Simulation summary

Q: What does VASP (PBEsol, Makov-Payne) give for four-coordinate vacancy with Ti and Y neighbors in HfO2 (Δμ(O) = −4.15 eV)?
A: The thermal depth of the first trapped electron is 1.46 eV and the first-electron relaxation energy is 0.930 eV.